First-principles data

Task: estimate the r2SCAN + transition-state theory with r2SCAN vibrations result for Cu<sub>2</sub>Al<sub>3</sub> in P-3m1 (0.2 atomic percent excess copper) (remark: this method missed its lab check on diffusion in compounds; a lower path may exist).
Answer: E<sub>a</sub> of the formula-unit net-transport diffusivity (not tracer) at 300 °C, ⊥ c 1.54 eV, lg(D<sub>⊥c</sub>/(cm²/s)) for net, non-tracer transport of complete formula units, T = 100 °C -21.4, lg(D<sub>⊥c</sub>/(cm²/s)) for net, non-tracer transport of complete formula units, T = 300 °C -14.2, lg(D<sub>⊥c</sub>/(cm²/s)) for net, non-tracer transport of complete formula units, T = 400 °C -12.2, D<sub>0</sub>,⟂c(formula unit), net transport, not tracer 0.2 cm²/s and diffusional activation volume, net transport of stoichiometric formula units rather than tracer, in-plane (basal) 0.98 atomic volumes

Q: What does r²SCAN give for oxygen vacancy with incorporated nitrogen near the interface between amorphous Al<sub>2</sub>O<sub>3</sub> and the amorphous InGaZn<sub>4</sub>O<sub>7</sub> beneath it (a-Al<sub>2</sub>O<sub>3</sub> side of interface 1, d = 0.1 Å) (remark: one site in one model; one charge is only metastable; the glass itself may hold the carrier; a lower electronic state wasn't relaxed; includes a wider rearrangement of the stack; the same calculation in HSE06 missed its lab check)?
A: The thermodynamic charge-state transition energy (+3/+2) measured from the valence band top of amorphous InGaZn<sub>4</sub>O<sub>7</sub> is -0.23 eV.

Task: estimate the HSE06 ΔSCF on r2SCAN geometries result for the Ga–vacancy complex (Ga<sub>Zn</sub>–v<sub>Zn</sub>) in IGZO in P2/m (Ga and Zn ordered in rows, charge -1, atom: O with 3 Ga at 1.85 to 2.03 Å, 2.0 Å from the defect) (remark: such values missed their lab check).
Answer: O 1s binding energy shift with respect to the corresponding site in the pristine bulk -0.40 eV and O 1s binding energy minus its site-averaged value in the defect-free lattice -0.13 eV

Task: estimate the LAK on r2SCAN geometries result for an O atom (bonded to 4 Zn; 3.85 Å from the defect) at interstitial H (charge +1; as a hydroxyl; nearest metals Ga at 2.3 Å, Zn at 2.5 Å, In at 2.6 Å, In at 2.9 Å and Ga at 2.9 Å) in a-InGaZnO (In:Ga:Zn = 1:3:6) (remark: such values missed their lab check; a learned potential made the glass).
Answer: C_Q (e²qQ/h) of ¹⁷O -1.39 MHz

Task: estimate the RPBE on r2SCAN geometries result for a primary Si recoil in SiGe in F-43m (primary knock-on atom with 4 bonds to Ge, initial kinetic energy 11.9 eV, directed along [-1 1 0.2], 43° from head-on with a bonded neighbor, aimed 0.5 Å wide of the Si atom 3.9 Å ahead, one 144-atom simulation at 0 K) (remark: not checked against measurements).
Answer: highest potential energy of any trajectory frame, referenced to the ideal crystal 8.94 eV

Q: What does r2SCAN+rVV10 on rescaled r2SCAN geometries give for F trapped at a vacancy of Pt in PtAl2 in Fm-3m (remark: not checked against measurements; a lower, broken-up form of the interstitial isn't counted)?
A: The log₁₀ c<sub>v</sub> for 50% F trapping at 100 °C (c<sub>v</sub> in vacancies per host atom) is -32.7, the log₁₀ c<sub>v</sub> for 50% F trapping at 400 °C (c<sub>v</sub> in vacancies per host atom) is -18.3 and the log₁₀ c<sub>v</sub> for 50% F trapping at 800 °C (c<sub>v</sub> in vacancies per host atom) is -11.7.

Task: estimate the LDA result for wurtzite Ga0.75Sc0.25N with B on 8.33% of the cation sites (stress-free, one quasi-random Ga32Sc12B4N48 cell, single domain) (remark: not checked against measurements).
Answer: e<sub>33</sub> 1.67 C/m², e<sub>31</sub> -0.41 C/m², e<sub>15</sub> -0.26 C/m² and e<sub>31</sub>,eff of a substrate-clamped thin film -1.15 C/m²

Q: What does HSE06-D3(BJ)//r2SCAN+rVV10 give for (1-ethyl-1,4-cyclohexadiene)(ethylbenzene)ruthenium adsorbed on a full inhibitor layer of bis(dimethylamino)dimethylsilane (bound by SiMe2(NMe2)2 + H* → SiC4H12N* + C2H7N; 0.7 per nm²) on model SiOCH: methylated a-SiO<sub>2</sub>, 2.8 Si-CH<sub>3</sub> nm⁻², 1.4 OH nm⁻² (A = 1.45 nm² per cell) (remark: not checked against measurements; one patch of a glass that a learned potential made; the slab may have a lower form)?
A: The molecular adsorption energy, E(surface + molecule) − E(surface) − E(molecule) is -0.80 eV.

Task: estimate the r²SCAN result for InGaZnO<sub>4</sub>:Ta (R3m, 25% substitution on the Ga site, [Ta] = 3.1×10²¹ cm⁻³) (crystal with separate Ga and Zn layers, neutral dopants in a periodic supercell, undoped r2SCAN lattice parameters, without SOC) (remark: not checked against measurements; dopant states pin the Fermi level, so the carrier count is an estimate).
Answer: ΔE<sub>VBM</sub> (doped minus undoped, host cores aligned) -0.212 eV, Bloch character retained by the valence band edge 92 %, tantalum character of the valence band edge 0.8 %, VBM exchange splitting ΔE<sub>ex</sub> (minority − majority) 0.014 eV, shift of the conduction band minimum on doping, referenced to the host atomic cores -0.037 eV and unfolded spectral weight of the conduction band minimum 96 %

Q: What does HSE06-D3(BJ)//r2SCAN+rVV10 give for the reaction [C4H9O3P]H* + MoO2Cl2 → [C4H9O3P]MoO2Cl* + HCl at a full inhibitor layer of butylphosphonic acid (bound by BuPO3H2 + H* → PC4H10O3* + H2; 5.1 per nm²) on Si(100)-(2×1), with one H on each dimer atom (1.18 nm² cell) (remark: not checked against measurements; from a constrained structure, not a true saddle; the products lie above the transition state)?
A: The ΔE<sub>TS</sub> (vs. separated reactants) is 1.03 eV.

Task: estimate the B2GP-PLYP-D3(BJ)//ωB97X-D3(BJ) result for gaseous TaF5(py) (name: pentafluoro(pyridine)tantalum) (remark: not checked against measurements).
Answer: IP_vert 10.81 eV, adiabatic ionisation potential (AIP) 10.40 eV, vertical electron affinity (VEA) 0.62 eV, adiabatic electron affinity 1.20 eV and VDE (anion) 1.71 eV

Q: What does r2SCAN+rVV10 on rescaled rev-vdW-DF2 geometries give for substitutional Pd at the Ti site 1.8 Å below the Si-terminated C54-TiSi<sub>2</sub>(111) surface (cell edges a₀ < b₀ < c₀) (remark: the same calculation in rev-vdW-DF2 missed its lab check on pure metals; the clean surface is partly reconstructed)?
A: The substitutional formation energy E<sub>form</sub> (Pd supplied by solid palladium, Ti removed to solid titanium) is 1.43 eV and the segregation energy relative to the equivalent site 4.7 Å below the surface (negative if this site is favored) is -0.38 eV.